Crystal	Symmetry	Functional	Result
Zr$_6$Ba$_2$BBr$_{17}$	I4/m, No. 87	r2SCAN+rVV10	basal-plane hole effective mass 35 m0; hole effective mass along c 0.87 m0
AlGaBiSe$_4$	P4/nnc, No. 126	r2SCAN+rVV10	basal-plane hole effective mass 1.3 m0; hole effective mass along c 5.0 m0
Co$_6$OF$_{11}$	Amm2, No. 38	r2SCAN+U	hole effective mass along the a axis 2.8 m0
indium vanadate	Pnc2, No. 30	r2SCAN meta-GGA	hole effective mass along the a axis 2.2 m0; hole effective mass along c 5.4 m0; hole effective mass along b 8.1 m0
La$_2$PbF$_8$	C2/m, No. 12	r2SCAN meta-GGA	hole effective mass along b 2.4 m0; effective hole mass along a direction tilted 2° from the c axis 22 m0
ZrNa$_2$SeS$_2$	C2/m, No. 12	r2SCAN meta-GGA	m$_h$* normal to the bc plane 0.58 m0; hole effective mass along b 0.92 m0; hole effective mass along c 1.8 m0
Co$_2$PbSbO$_6$	R3, No. 146	r2SCAN+U	basal-plane hole effective mass 12 m0; hole effective mass along c 14 m0
LaP5O14	P1	r2SCAN meta-GGA	hole mass 3° off the a-axis 15 m0
NiBa$_3$ON$_2$	P4/mmm, No. 123	r2SCAN meta-GGA	basal-plane hole effective mass 12 m0
C$_{10}$H$_6$BrN$_3$S	P$\bar{1}$, No. 2	r2SCAN+rVV10	hole effective mass at 23° from [1$\bar{1}$1] 0.96 m0; hole effective mass at 9° from [111] 8.7 m0; hole mass 27° off the bc-plane normal 16 m0
MgBi$_2$S$_4$	C2/m, No. 12	r2SCAN meta-GGA	hole mass 4° off the a-axis 0.95 m0; hole effective mass along b 2.1 m0; valence-band hole effective mass at an angle of 4° to the reciprocal axis c* 3.5 m0
SrGa2O4	P21/c	r2SCAN meta-GGA	hole mass 10° off the bc-plane normal 16 m0; hole effective mass along b 19 m0; effective hole mass along a direction tilted 10° from the c axis 32 m0
ordered Sr$_{0.5}$Ca$_{0.5}$S	P6$_3$/mmc, No. 194	r2SCAN+rVV10	basal-plane hole effective mass 2.3 m0; hole effective mass along c 0.27 m0
magnesium iodate	P2$_1$, No. 4	r2SCAN meta-GGA	hole effective mass at 7° from [101] 4.7 m0; hole effective mass along b 5.2 m0; hole effective mass at 23° from [10$\bar{1}$] 8.2 m0
Ba2AlF7	C2/c	r2SCAN meta-GGA	hole effective mass along c 14 m0; m$_h$* normal to the bc plane 23 m0; hole effective mass along b 30 m0
C$_{18}$H$_{22}$Cl$_4$N$_6$O$_4$Pt	P$\bar{1}$, No. 2	r2SCAN+rVV10	m$_h$* normal to the bc plane 8.9 m0; hole effective mass at 15° from [011] 25 m0
Rh$_2$Ba$_6$AsI$_3$	C2/m, No. 12	r2SCAN+rVV10	hole mass 3° off the a-axis 2.2 m0; hole effective mass along b 2.6 m0; valence-band hole effective mass at an angle of 3° to the reciprocal axis c* 28 m0
CsAgIrF6	C2	r2SCAN meta-GGA	hole mass 2° off the a-axis 11 m0
Ba$_3$P$_2$O	Pbam, No. 55	r2SCAN+rVV10	hole effective mass along b 0.47 m0; hole effective mass along the a axis 0.47 m0; hole effective mass along c 4.0 m0
N$_3$H$_{12}$O$_7$P	R3c, No. 161	r2SCAN+rVV10	basal-plane hole effective mass 9.6 m0; hole effective mass along c 5.9 m0
C$_{15}$H$_{18}$N$_2$O$_4$S	P$\bar{1}$, No. 2	r2SCAN+rVV10	effective hole mass along a direction tilted 11° from the c axis 12 m0; m$_h$* (16° from b*) 28 m0
strontium manganite	C2/c, No. 15	r2SCAN+U	hole effective mass at 4° from [10$\bar{1}$] 2.6 m0; hole effective mass along b 2.7 m0; hole effective mass at 11° from [101] 8.0 m0
NpPa$_2$PbO$_8$	I$\bar{4}$m2, No. 119	r2SCAN meta-GGA	basal-plane hole effective mass 0.99 m0
Bi$_2$MgCa$_2$	Ibam, No. 72	r2SCAN+rVV10	hole effective mass along c 0.29 m0; hole effective mass along b 0.40 m0; hole effective mass along the a axis 1.2 m0